Computed values

Sr2RuFeO6 [C2/m, monoclinic] (uniaxially strained by +1% along [100], zero transverse strain) was studied in DFT-PBEsol (remark: doubtful: two programs disagree under PBEsol), where its density of states within about 0.2 eV of the Fermi level equals 0.476 states/eV per atom, its spin polarisation near the Fermi level equals 29.27 %, its largest spin moment on one atom equals 2.917 μB and its energy relative to the unstrained cell equals 0.905 meV/atom.

Within DFT-r2SCAN, Pt7Sb [Fm-3m, cubic] is found to have a density of states within about 0.2 eV of the Fermi level of 1.051 states/eV per atom.

Within HISS, Co2InAg3Au4 [Amm2, orthorhombic] (remark: not the ground state) is found to have a density of states within about 0.2 eV of the Fermi level of 0.281 states/eV per atom, a spin polarisation near the Fermi level of -18.79 % and a largest spin moment on one atom of 2.508 μB.

Within r2SCAN+rVV10, TiHf2TaSi4 [Pmmm, orthorhombic] (+1.5% axial strain in the [100] direction) is found to have a density of states within about 0.2 eV of the Fermi level of 0.487 states/eV per atom.